rev-vdW-DF2 run on decomposition step of surface-bound cyclic C(CHC)CH(O)CHCHCHCH to cyclic C(CHC)CH(O)CCHCHCH plus adsorbed H on Ru(10-15) finished: d(C–H) at the transition state for the bond being cleaved = 1.63 Å, transition-state imaginary-mode wavenumber with immobile slab atoms, sign dropped = 923 cm^-1, net Bader charge on the adsorbate in the activated complex = -1.46 e, zero-point energy correction to the forward activation energy = -0.14 eV
rev-vdW-DF2 run on C–H bond scission of adsorbed CH to C* and H* on Mo(111) finished: d(C–H) at the transition state for the bond being cleaved = 1.49 Å, transition-state imaginary-mode wavenumber with immobile slab atoms, sign dropped = 1096 cm^-1, net Bader charge on the adsorbate in the activated complex = -1.26 e, zero-point energy correction to the forward activation energy = -0.15 eV